{"formula": "tetragonal AgPd2 (103) surface", "sg": "I4/mmm, #139", "xc": "RPA, on RPBE's structures", "H adsorption energy (RPA) [eV]": -0.52, "CO adsorption energy (RPA) [eV]": -1.46, "atomic hydrogen adsorption energy minus CO adsorption energy within the random-phase approximation (RPA) [eV]": 0.94}
{"formula": "hexagonal AlCr3C2 (0001) surface", "sg": "P63/mmc, #194", "case": "sites: 1", "xc": "RPA, on RPBE's structures", "H adsorption energy (RPA) [eV]": -0.79}
{"formula": "tetragonal Pd5TiSi (001) surface", "sg": "P4/mmm, #123", "case": "sites: 1", "xc": "RPA, on RPBE's structures", "H adsorption energy (RPA) [eV]": -0.35, "OH adsorption energy (RPA) [eV]": -1.15, "atomic hydrogen adsorption energy minus OH adsorption energy within the random-phase approximation (RPA) [eV]": 0.80}
{"formula": "tetragonal Pd9Ti2Tm (001) surface", "sg": "P4/mmm, #123", "case": "sites: 2", "xc": "RPA, on RPBE's structures", "H adsorption energy (RPA) [eV]": -0.53}
{"formula": "monoclinic Zr5N6 (021) surface", "sg": "C2/m, #12", "case": "sites: 1", "xc": "RPA, on RPBE's structures", "H adsorption energy (RPA) [eV]": -0.43}
{"formula": "HfZr2Bi3", "sg": "Cmcm", "case": "(001) surface, sites: 1", "xc": "RPA, on RPBE's structures", "H adsorption energy (RPA) [eV]": -0.74}
{"formula": "Au6CdIn", "sg": "Amm2", "case": "(100) surface, sites: 1", "xc": "RPA, on RPBE's structures", "H adsorption energy (RPA) [eV]": 0.36, "O adsorption energy (RPA) [eV]": 1.94, "E_ads(H) − E_ads(O) (RPA) [eV]": -1.58}
{"formula": "tetragonal Pd5Ca2As2 (001) surface", "sg": "P4/mmm, #123", "xc": "RPA, on RPBE's structures", "H adsorption energy (RPA) [eV]": 0.34, "CO adsorption energy (RPA) [eV]": -0.38, "atomic hydrogen adsorption energy minus CO adsorption energy within the random-phase approximation (RPA) [eV]": 0.71}
{"formula": "tetragonal TlPd9Ti2 (001) surface", "sg": "P4/mmm, #123", "xc": "RPA, on RPBE's structures", "H adsorption energy (RPA) [eV]": -0.53}
{"formula": "Pt2Cu", "sg": "P-3m1", "case": "(0001) surface, sites: 1", "xc": "RPA, on RPBE's structures", "H adsorption energy (RPA) [eV]": -0.35, "OOH adsorption energy (RPA) [eV]": 4.29, "atomic hydrogen adsorption energy minus OOH adsorption energy within the random-phase approximation (RPA) [eV]": -4.64}
{"formula": "hexagonal SnFe3 (0001) surface", "case": "sites: 1", "xc": "RPA, on RPBE's structures", "H adsorption energy (RPA) [eV]": -0.66}
{"formula": "L10 PtNi (101) surface", "xc": "RPA, on RPBE's structures", "H adsorption energy (RPA) [eV]": -0.50}
{"formula": "Pd4AuCd3", "sg": "Pmmm", "case": "(001) surface", "xc": "RPA, on RPBE's structures", "H adsorption energy (RPA) [eV]": 0.02, "CO adsorption energy (RPA) [eV]": -0.93, "atomic hydrogen adsorption energy minus CO adsorption energy within the random-phase approximation (RPA) [eV]": 0.95}
{"formula": "Ti2Pd9Pb", "sg": "P4/mmm", "case": "(001) surface", "xc": "RPA, on RPBE's structures", "H adsorption energy (RPA) [eV]": -0.49}
{"formula": "rhombohedral Bi6TeO12 (11-20) surface", "sg": "R-3, #148", "case": "sites: 1", "xc": "the study of adsorption in the RPA (on RPBE's orbitals and r2SCAN's structures)", "H adsorption energy (RPA) [eV]": 0.42}
{"formula": "rhombohedral GaRh3La2 (10-11) surface", "sg": "R-3m, #166", "xc": "RPA, on RPBE's structures", "H adsorption energy (RPA) [eV]": -0.67}